DFT results

PET-OMAD-S (machine-learned potential) predicts that orthorhombic Mg3PAs (space group Cmme) has a formation enthalpy of -0.5 eV/atom.
DFT-PBEsol predicts that CuSn4 (space group Ccce) (remark: doubtful: it includes the strain energy of another functional's geometry) has a formation enthalpy of 0.0 eV/atom.
PET-MAD-S 1.6 (machine-learned potential) gives orthorhombic Ta3Nb3Sn2 (space group Pmm2) a formation enthalpy of -0.2 eV/atom.
r2SCAN+D3(BJ)-ATM predicts that Cs4SnGeI12 (space group R-3m) has a formation enthalpy of -1.2 eV/atom.
r2SCAN+D3(BJ) gives HfPt3S3Se5 (space group Pm) a formation enthalpy of -0.7 eV/atom.
MACE-MPA-0+D3(BJ) (machine-learned potential) gives a 2D sheet of monoclinic Ge2AsP (space group Cm) (1L) a formation enthalpy of 0.1 eV/atom.
DFT-PBEsol gives eta-AuSn4 (space group Ccce) a formation enthalpy of -0.1 eV/atom. When AuSn4 (phase not stated) is measured, the formation enthalpy is -9.25 kcal/mol (298.15 K).
PET-OMat-S (machine-learned potential) gives trigonal AlBN2 (space group P3m1) a formation enthalpy of -1.0 eV/atom.
PET-OMat-S (machine-learned potential) gives trigonal Cs2PtC2 (space group P-3m1) a formation enthalpy of -0.1 eV/atom.
revPBE predicts that orthorhombic ScInN2 (space group Pmmn) (remark: doubtful: it includes the strain energy of another functional's geometry) has a formation enthalpy of -0.6 eV/atom.
DFT-PBE predicts that cuprite red copper oxide has a formation enthalpy of -0.4 eV/atom. In experiments on Cu2O (Pn-3m), the formation enthalpy is -170.8 kJ/mol (298 K).
SevenNet-0 (machine-learned potential) gives orthorhombic Sc3CoC4 (space group Immm) a formation enthalpy of -0.5 eV/atom.